Relaxed structures from a DFT study of Ag substituting for Co at the coincidence interface of Si-terminated CoSi2(111) with β-Si3N4(0001)

They can include metastable forms and reference structures, such as a clean host or a free molecule. Learned potentials proposed many of the starting structures, and made any amorphous part.

A periodic cell (AgCo19N32Si64), relaxed in r2SCAN with the first 26 atoms held:
116
Lattice="7.5171 0 0 -3.7586 6.51 0 3.7586 -2.17 27.2728" pbc="T T T"
Si 3.755 2.171 0.519
Si 0.167 2.176 0.615
Si -1.964 5.275 0.615
Si 1.785 5.571 0.615
Si 9.728 -1.459 23.218
Si 5.142 -1.187 23.218
Si 7.67 2.648 23.218
N -0.004 4.341 23.22
N 2.367 0.247 23.263
N 6.115 1.931 23.263
N 2.783 4.335 23.263
N 8.937 -1.884 24.659
N 5.17 -0.29 24.659
N 8.434 2.176 24.659
Si 2.268 1.125 24.775
Si 5.404 1.406 24.775
N 3.755 2.171 24.774
Si 3.593 3.982 24.775
Si 9.295 -1.256 26.278
Si 5.535 -0.913 26.278
Si 7.711 2.172 26.278
Si 3.755 2.171 26.638
Co 7.246 -2.151 27.038
Co 9.51 0.845 27.038
Co 5.784 1.308 27.038
Co -0.004 4.341 27.212
Si 3.701 0.012 2.104
Si 5.644 3.202 2.105
Si 1.913 3.289 2.107
Si 7.509 -0.003 2.195
Co 0.042 2.18 2.868
Co 3.755 2.169 2.86
Co -1.901 5.377 2.871
Co 1.84 5.459 2.872
Si 1.891 1.062 3.647
Si 5.646 1.109 3.646
Si 3.726 4.338 3.646
Si -0.006 4.34 3.653
Si -0.007 2.168 5.174
Si 3.752 2.166 5.164
Si -1.883 5.421 5.175
Si 1.872 5.42 5.176
Co 1.874 1.091 5.935
Co 5.622 1.077 5.933
Co 3.76 4.329 5.935
Co -0.006 4.335 5.955
Si 3.741 -0.007 6.714
Si 7.511 -0.003 6.694
Si 5.64 3.241 6.715
Si 1.877 3.263 6.717
Si 5.621 1.034 8.205
Si 1.84 1.114 8.207
Si -0.005 4.334 8.245
Si 3.799 4.348 8.208
Co 3.667 -0.007 9.043
Co 7.512 -0.004 9.003
Co 5.678 3.175 9.044
Co 1.917 3.327 9.045
Si 3.753 2.165 9.573
Si 0.099 2.138 9.781
Si -1.959 5.346 9.781
Si 1.848 5.523 9.78
Si 3.517 -0.107 11.27
Si 7.516 -0.001 11.285
Si 5.852 3.102 11.272
Si 1.903 3.517 11.273
Co 5.488 -0.791 12.164
Co 0.327 2.151 12.165
Ag 3.757 2.172 12.238
Co 5.457 5.15 12.164
Si -0.001 4.34 12.581
Si 1.827 0.736 12.932
Si 5.963 1.216 12.932
Si 3.48 4.559 12.932
Si 5.219 -1.104 14.428
Si 0.189 2.542 14.428
N -0.002 4.341 14.436
Si 5.862 5.075 14.428
N 2.322 0.263 14.554
N 6.125 1.882 14.554
N 2.823 4.369 14.554
N 5.127 -0.232 15.937
N 0.989 2.185 15.937
N 3.756 2.171 15.943
N 5.153 4.56 15.937
Si 2.373 1.182 15.979
Si 5.304 1.468 15.979
Si 3.591 3.864 15.979
Si 5.132 -1.152 17.399
N 2.353 0.225 17.418
N 6.143 1.93 17.418
Si 0.19 2.641 17.399
N -0.003 4.341 17.382
N 2.772 4.359 17.418
Si 5.946 5.024 17.399
N 5.152 -0.216 18.858
Si 2.382 1.145 18.881
Si 5.331 1.494 18.881
N 0.99 2.155 18.858
N 3.756 2.171 18.873
Si 3.554 3.874 18.881
N 5.125 4.574 18.858
Si 9.698 -1.491 20.318
Si 5.129 -1.145 20.318
N 2.36 0.22 20.338
N 6.143 1.938 20.338
Si 7.714 2.639 20.318
N -0.003 4.341 20.306
N 2.763 4.355 20.337
N 5.158 -0.226 21.776
Si 2.376 1.158 21.801
Si 5.322 1.483 21.8
N 0.978 2.154 21.777
N 3.755 2.171 21.805
Si 3.567 3.872 21.801
N 5.13 4.584 21.776

A periodic cell (AgCo19N32Si64), relaxed in r2SCAN with the first 26 atoms held:
116
Lattice="7.5171 0 0 -3.7586 6.51 0 3.7586 -2.17 27.2728" pbc="T T T"
Si 3.755 2.171 0.519
Si 0.167 2.176 0.615
Si -1.964 5.275 0.615
Si 1.785 5.571 0.615
Si 9.728 -1.459 23.218
Si 5.142 -1.187 23.218
Si 7.67 2.648 23.218
N -0.004 4.341 23.22
N 2.367 0.247 23.263
N 6.115 1.931 23.263
N 2.783 4.335 23.263
N 8.937 -1.884 24.659
N 5.17 -0.29 24.659
N 8.434 2.176 24.659
Si 2.268 1.125 24.775
Si 5.404 1.406 24.775
N 3.755 2.171 24.774
Si 3.593 3.982 24.775
Si 9.295 -1.256 26.278
Si 5.535 -0.913 26.278
Si 7.711 2.172 26.278
Si 3.755 2.171 26.638
Co 7.246 -2.151 27.038
Co 9.51 0.845 27.038
Co 5.784 1.308 27.038
Co -0.004 4.341 27.212
Si 3.697 -0.004 2.096
Si 5.64 3.184 2.093
Si 1.914 3.271 2.097
Si 7.507 -0.022 2.19
Co 3.752 2.149 2.853
Co 0.043 2.156 2.854
Co -1.907 5.36 2.857
Co 1.841 5.442 2.856
Si 1.891 1.04 3.629
Si 5.644 1.09 3.626
Si -0.009 4.318 3.61
Si 3.724 4.316 3.627
Si -0.007 2.127 5.153
Si 3.746 2.131 5.153
Si -1.895 5.38 5.152
Si 1.865 5.39 5.153
Co 1.869 1.042 5.91
Co 5.622 1.043 5.906
Co -0.011 4.297 5.889
Co 3.741 4.299 5.907
Si 3.74 -0.048 6.663
Si 7.504 -0.04 6.671
Si 1.864 3.212 6.673
Si 5.626 3.209 6.653
Si 5.602 1.003 8.181
Si 1.858 1.059 8.187
Si -0.02 4.263 8.169
Si 3.765 4.273 8.181
Co 5.654 3.157 8.948
Co 3.694 -0.096 8.965
Co 7.513 -0.045 8.967
Co 1.87 3.234 8.982
Si 1.871 5.385 9.597
Si 3.75 2.103 9.68
Si -1.945 5.3 9.711
Si 0.017 2.115 9.754
Si 3.415 -0.009 11.174
Si 7.717 0.052 11.237
Si 5.639 3.093 11.184
Si 1.941 3.183 11.224
Co 3.746 2.071 11.969
Ag 5.594 -0.725 12.11
Co 5.477 5.188 12.136
Co 0.162 2.119 12.166
Si -0.095 4.262 12.514
Si 1.997 0.958 12.936
Si 3.696 4.064 12.952
Si 5.578 1.528 13.087
Si 0.175 2.565 14.441
N 0.031 4.4 14.38
Si 5.859 5.13 14.415
Si 5.247 -1.053 14.517
N 2.828 4.374 14.51
N 2.31 0.304 14.559
N 6.085 2.032 14.665
N 5.145 4.605 15.934
N 5.159 -0.186 16.003
Si 2.358 1.207 15.992
N 0.974 2.212 15.953
N 3.736 2.204 15.996
Si 3.582 3.899 15.974
Si 5.288 1.527 16.059
Si 5.134 -1.129 17.442
N 2.347 0.248 17.429
Si 0.189 2.672 17.419
N -0.004 4.372 17.387
N 2.77 4.384 17.427
Si 5.939 5.05 17.4
N 6.141 1.971 17.478
N 5.151 -0.196 18.892
Si 2.38 1.162 18.892
Si 5.328 1.514 18.921
N 0.994 2.179 18.872
N 3.754 2.186 18.898
Si 3.554 3.888 18.886
N 5.123 4.59 18.861
Si 9.696 -1.481 20.32
Si 5.128 -1.137 20.335
N 2.356 0.229 20.343
Si 7.716 2.652 20.331
N -0.005 4.352 20.314
N 2.762 4.365 20.345
N 6.147 1.952 20.365
N 5.154 -0.22 21.788
Si 2.377 1.162 21.806
Si 5.319 1.488 21.812
N 0.983 2.162 21.783
N 3.754 2.175 21.813
Si 3.568 3.875 21.802
N 5.128 4.588 21.778

A slab (AgCo19N32Si64), relaxed in r2SCAN with the first 26 atoms held:
116
Lattice="7.5171 0 0 -3.7586 6.51 0 0 0 38.84" pbc="T T F"
Si 0.153 2.648 15.513
N -0.004 4.341 15.516
Si -1.548 5.051 15.513
Si 1.383 5.323 15.513
N 2.367 0.247 15.559
N 6.115 1.93 15.559
N 2.783 4.335 15.559
N 0.917 2.176 16.954
N -2.339 4.626 16.954
N 1.41 6.22 16.954
Si 2.268 1.125 17.071
Si 5.404 1.406 17.071
N 3.755 2.171 17.07
Si 3.593 3.981 17.071
Si 0.194 2.171 18.574
Si -1.982 5.254 18.574
Si 1.775 5.597 18.574
Si 3.755 2.171 18.934
Co 1.993 0.845 19.334
Co 5.784 1.308 19.334
Co 3.487 4.359 19.334
Co -0.004 4.341 19.508
Si 7.513 0.001 20.088
Si 3.926 0.006 20.184
Si 1.795 3.105 20.184
Si 5.544 3.401 20.184
N -0.004 4.341 6.495
N 2.316 0.265 6.723
N 6.125 1.878 6.723
N 2.824 4.37 6.723
Si -0.029 2.67 6.977
Si -1.438 5.198 6.977
Si 1.456 5.154 6.977
Si 2.369 1.163 8.143
Si 5.321 1.474 8.143
Si 3.575 3.875 8.143
N 3.755 2.171 8.185
N 1.012 2.252 8.243
N -2.32 4.505 8.243
N 1.297 6.265 8.243
N 2.315 0.241 9.671
N 6.146 1.888 9.671
Si 0.178 2.627 9.723
N -0.004 4.341 9.677
N 2.804 4.383 9.671
Si -1.579 5.04 9.723
Si 1.39 5.355 9.723
Si 2.382 1.146 11.143
Si 5.329 1.494 11.143
N 3.755 2.171 11.147
Si 3.554 3.872 11.143
N 0.991 2.162 11.164
N -2.388 4.568 11.164
N 1.386 6.292 11.164
N 2.36 0.224 12.618
N 6.138 1.936 12.618
Si 0.192 2.638 12.617
N -0.004 4.341 12.608
N 2.766 4.352 12.618
Si -1.576 5.023 12.617
Si 1.374 5.362 12.617
Si 2.376 1.156 14.086
Si 5.322 1.484 14.086
N 0.976 2.151 14.074
N 3.755 2.171 14.098
Si 3.565 3.872 14.086
N -2.389 4.587 14.074
N 1.402 6.284 14.074
Si 1.887 1.035 21.677
Si 5.673 1.136 21.675
Si 3.698 4.362 21.676
Si -0.005 4.349 21.767
Co 3.808 0.019 22.448
Co 7.509 0.005 22.439
Co 1.857 3.207 22.444
Co 5.596 3.304 22.447
Si -0.038 2.172 23.22
Si 3.754 2.176 23.235
Si 1.891 5.4 23.221
Si -1.871 5.459 23.222
Si 3.762 0.014 24.761
Si 7.509 0.011 24.756
Si 1.869 3.255 24.76
Si 5.622 3.273 24.761
Co -0.016 2.178 25.506
Co 3.75 2.182 25.544
Co -1.885 5.447 25.507
Co 1.879 5.43 25.506
Si 1.866 1.1 26.31
Si 5.633 1.091 26.309
Si -0.007 4.352 26.289
Si 3.755 4.358 26.31
Si -0.012 2.188 27.795
Si 3.75 2.187 27.848
Si -1.884 5.445 27.795
Si 1.871 5.44 27.794
Co 1.853 1.093 28.624
Co 5.643 1.088 28.624
Co -0.008 4.354 28.584
Co 3.754 4.374 28.627
Si 7.509 0.013 29.343
Si 3.748 0.008 29.372
Si -1.884 3.266 29.377
Si 1.869 3.27 29.376
Si -0.008 4.355 30.84
Si 1.933 1.138 30.887
Si 5.566 1.136 30.887
Si 3.752 4.289 30.892
Co 3.748 0.021 31.692
Co 1.877 3.267 31.696
Co 5.626 3.265 31.696
Ag -0.008 0.019 32.268
Si 3.751 2.184 32.337
Si -0.007 2.469 32.526
Si -1.644 5.295 32.52
Si 1.627 5.298 32.52

A slab (Co20N32Si64), relaxed in r2SCAN with the first 26 atoms held:
116
Lattice="7.5171 0 0 -3.7586 6.51 0 0 0 38.84" pbc="T T F"
Si 0.153 2.648 15.513
N -0.004 4.341 15.516
Si -1.548 5.051 15.513
Si 1.383 5.323 15.513
N 2.367 0.247 15.559
N 6.115 1.93 15.559
N 2.783 4.335 15.559
N 0.917 2.176 16.954
N -2.339 4.626 16.954
N 1.41 6.22 16.954
Si 2.268 1.125 17.071
Si 5.404 1.406 17.071
N 3.755 2.171 17.07
Si 3.593 3.981 17.071
Si 0.194 2.171 18.574
Si -1.982 5.254 18.574
Si 1.775 5.597 18.574
Si 3.755 2.171 18.934
Co 1.993 0.845 19.334
Co 5.784 1.308 19.334
Co 3.487 4.359 19.334
Co -0.004 4.341 19.508
Si 7.513 0.001 20.088
Si 3.926 0.006 20.184
Si 1.795 3.105 20.184
Si 5.544 3.401 20.184
N -0.004 4.341 6.496
N 2.316 0.265 6.724
N 6.125 1.878 6.724
N 2.824 4.37 6.724
Si -0.029 2.67 6.977
Si -1.438 5.198 6.977
Si 1.456 5.154 6.977
Si 2.369 1.163 8.143
Si 5.32 1.474 8.143
Si 3.575 3.875 8.143
N 3.755 2.171 8.186
N 1.012 2.252 8.243
N -2.32 4.505 8.243
N 1.297 6.265 8.243
N 2.315 0.241 9.672
N 6.146 1.888 9.672
Si 0.178 2.627 9.723
N -0.004 4.341 9.678
N 2.804 4.383 9.672
Si -1.579 5.04 9.723
Si 1.389 5.355 9.723
Si 2.382 1.146 11.143
Si 5.329 1.494 11.143
N 3.755 2.171 11.148
Si 3.554 3.872 11.143
N 0.991 2.162 11.164
N -2.388 4.569 11.164
N 1.386 6.292 11.164
N 2.36 0.224 12.618
N 6.138 1.936 12.618
Si 0.191 2.637 12.617
N -0.004 4.341 12.608
N 2.766 4.352 12.618
Si -1.577 5.023 12.617
Si 1.374 5.361 12.617
Si 2.376 1.156 14.087
Si 5.322 1.484 14.086
N 0.975 2.151 14.074
N 3.755 2.171 14.098
Si 3.565 3.872 14.087
N -2.389 4.587 14.074
N 1.403 6.284 14.074
Si 1.884 1.034 21.672
Si 5.675 1.133 21.671
Si 3.699 4.365 21.671
Si -0.006 4.349 21.768
Co 3.806 0.015 22.446
Co 7.51 0.006 22.446
Co 1.854 3.21 22.443
Co 5.599 3.305 22.446
Si -0.038 2.172 23.227
Si 3.754 2.176 23.22
Si 1.891 5.402 23.226
Si -1.872 5.459 23.228
Si -0.008 0.012 24.757
Si 3.76 0.013 24.758
Si 1.867 3.258 24.756
Si 5.624 3.275 24.758
Co -0.016 2.183 25.517
Co 3.75 2.183 25.517
Co -1.884 5.447 25.517
Co 1.876 5.431 25.515
Si 1.868 1.104 26.286
Si 5.629 1.095 26.285
Si -0.008 4.356 26.288
Si 3.755 4.357 26.285
Si -0.011 2.199 27.82
Si 3.749 2.199 27.823
Si -1.887 5.456 27.821
Si 1.872 5.453 27.819
Co 1.87 1.114 28.587
Co 5.626 1.11 28.587
Co -0.009 4.367 28.587
Co 3.753 4.365 28.587
Si -0.009 0.023 29.376
Si 3.747 0.022 29.374
Si -1.887 3.277 29.375
Si 1.871 3.28 29.375
Si 1.869 1.123 30.889
Si 5.629 1.122 30.889
Si -0.009 4.377 30.89
Si 3.75 4.378 30.889
Co -0.009 0.037 31.665
Co 3.749 0.037 31.661
Co -1.888 3.292 31.662
Co 1.87 3.292 31.662
Si -0.009 2.205 32.32
Si 3.75 2.204 32.316
Si -1.888 5.46 32.318
Si 1.87 5.461 32.319
